crystal; case; functional; remark; result
a bilayer of α-In2Se3-type Ga2Se3 (fourfold side down) on α-In2Se3-type Ga2Se3 (fourfold side up) in AcBbA AbBcA stacking; sites lettered from the bottom, anions in capitals; r2SCAN+rVV10; not checked against measurements; "stacking energy relative to AcBbA BcCaB 72.56 meV per unit cell; interlayer spacing d (between the facing atomic planes) 3.978 angstrom"
bilayer of α-In2Se3 (fourfold side down) on α-In2Se3 (fourfold side up) with its upper layer shifted 1/6 of the cell's long diagonal from AcBbA AbBcA stacking; at +2% biaxial strain, sites lettered from the bottom, anions in capitals, AcBbA BcCaB is at 1/3; r2SCAN+rVV10; "not checked against measurements; a layer's own planes slip at some shifts, so it may keep its form only by symmetry"; "stacking energy relative to AcBbA BcCaB 58.13 meV per unit cell; interlayer spacing d (between the facing atomic planes) 3.393 angstrom; electrostatic potential jump from the vacuum below to the vacuum above -11.8 mV"
bilayer of α-In2Se3-type Ga2S3 (fourfold side down) on α-In2Se3-type Ga2S3 (fourfold side up) in AcBbA AbBcA stacking; anion positions in capital letters, lowest atomic plane first; HSE06-D3(BJ) on r2SCAN+rVV10 geometries; "not checked against measurements; sensitive to the layer spacing, which this method didn't relax"; stacking energy relative to AcBbA BcCaB 97.57 meV per unit cell